N2O adsorbed on W(110), with half a layer of O in threefold hollows (2×1), coverage 0.88 per nm², intact | r2SCAN+rVV10 (remark: at best metastable, as a reacted form is lower in r2SCAN+rVV10) | net Bader charge on the adsorbate -1.04 e | work function change on adsorption 0.39 eV
clean NiAl(110) surface, ordered monolayer of the thiol C12H26S (R-SH → RS* + ½ H2, R = dodecyl), grafting density 3.46 molecules/nm², 2 per simulation cell | rev-vdW-DF2 (remark: this kind of calculation missed its lab check; such tilts were far too large) | mean tilt of the tails from the surface normal 55 degrees
Ge-O bond breaking by H3PO4(aq) in GeO2 modeled as a GeCl(OH)2-OGeH3 cluster, 3 extra explicit H2O, [etchant] = 1 M, associative pathway | ωB97M-V/C-PCM//B3LYP-D4 (remark: this method missed its lab check; the change with temperature is unreliable) | log10 of the Eyring rate per bond in s⁻¹ (80 °C, 1 mol/L of etchant) 6.4 | log10 of the Eyring rate per bond in s⁻¹ (160 °C, 1 mol/L of etchant) 5.5
hexagonal cobalt [P6_3/mmc, #194], [0001] tensile deformation with full transverse and shear relaxation | PBEsol | stiffness of the softest long-wavelength acoustic wave (at 7.5% tensile strain) 61.4 GPa | stiffness of the softest long-wavelength acoustic wave (at 10% tensile strain) 46.9 GPa
(111) surface of TiN with every site of the next N layer taken by NH, band of the Mo-Cl stretch of Cl bonded to Mo (mixed with the antisymmetric Ti-N stretch of N bonded to Mo and three Ti; one mode per cell) at the reacting site after the step N-H* + MoO2Cl2 → N-MoO2Cl* + HCl, cell area 0.9 nm² | rev-vdW-DF2 (remark: such values missed their lab check in r2SCAN+rVV10; an idealized termination; the product may have lower forms) | harmonic wavenumber 373 cm-1
aqueous conversion of [WO3(C2H3NO2)]²⁻ (distorted trigonal bipyramidal, singlet, ligand bound by 1 O on N and 1 carbonyl O) to [WO3(C2H4NO2)(OH)]²⁻ (octahedral, singlet, ligand bound by 1 O on N and 1 carbonyl O, protonated at amide N), balanced by liquid water; ligand, in any protonation state: acetohydroxamate | PBE0-D3(BJ)/SMD//B3LYP-D4 with no outer waters (remark: not checked against measurements) | standard Gibbs energy change at 25 °C 25.7 kJ/mol
bulk diffusion of Si in Al | r2SCAN (remark: this method missed its lab check) | migration barrier of the pair of substitutional Si and a vacancy on Al sites 0.69 eV
H-covered AlN(000-1) surface, reaction GaCH3(g) + H* → GaH(CH3)* (insertion in a surface bond) at a surface N atom, fractional H surface coverage 0.75, slab supercell with 1.00 nm² surface area per side | r2SCAN+rVV10 | zero-point correction to the activation barrier (from the adsorbed state) -0.15 eV | zero-point correction to the transition-state energy (relative to the separated reactants) -0.10 eV | zero-point correction to the adsorption energy before reaction 0.06 eV | zero-point correction to the reaction energy (from the separated reactants to the product) -0.01 eV
a-InGaZnO (In:Ga:Zn = 4:1:1), O atom (bonded to 3 In; to 4 In without the defect; 2.84 Å from the defect) at an O vacancy (charge +2; the missing O was bonded to 2 In and 1 Ga; nearest metals Ga at 2.2 Å, In at 2.3 Å, In at 2.4 Å, Zn at 3.0 Å and In at 3.0 Å) | r2SCAN (remark: not checked against measurements; a learned potential made the glass; includes a lasting rearrangement of the glass; without the cell's charged background, about 0.2 eV higher per unit of positive charge; with the core hole its sign may differ) | initial-state O 1s binding-energy shift (relative to its element's mean in the defect-free film) 0.05 eV | initial-state O 1s binding-energy shift (relative to the same atom without the defect) 0.32 eV
a-InGaZnO4 obtained at a quenching rate of 270 K ps⁻¹, O atom (neighbours Ga at 1.80 Å (which has 4 O), Zn at 2.00 Å (5 O), In at 2.11 Å (6 O)), non-defective cell, melt-quench realization 7, spectrum broadened by 1 eV, photon energies calibrated using the experimental ZnO peak | r2SCAN with a full core hole (remark: such values missed their lab check; a learned potential made the glass) | onset of the O K-edge absorption (where the cross-section reaches 0.25 Mb) 531.83 eV | centroid of the O K-edge absorption (over 528 to 548 eV) 538.39 eV | peak energy of the O K-edge absorption (1st of 3 peaks) 534.3 eV | peak energy of the O K-edge absorption (2nd of 3 peaks) 538.5 eV | peak energy of the O K-edge absorption (3rd of 3 peaks) 541.1 eV
decomposition of HCN* to CH* and N* on the Sc/Si-terminated (010) surface of ScSi indexed with c < a < b | optB88-vdW//rev-vdW-DF2 (remark: not checked against measurements) | reaction energy (each species adsorbed separately) -0.18 eV
interstitial-type In defect near the boundary of non-crystalline HfO2 on non-crystalline InGaZn4O7, within amorphous HfO2, 0.4 Å off interface 1, attached to 4 O in charge state q = +3, to 3 O in charge state q = +1 | HSE06 (remark: one site in one model; one charge is only metastable; includes a wider rearrangement of the stack; the defect moves or rebonds away from this site; not converged with the cell's size; its depth differs with its charge; this method missed its lab check; includes rebonding) | vertical level above valence band of amorphous InGaZn4O7 (charge +2 to +3) 1.58 eV | relaxation energy after the vertical transition (charge +2 to +3) 2.35 eV | mass-weighted displacement ΔQ between the charge states (+3/+2) 71.9 amu^½ Å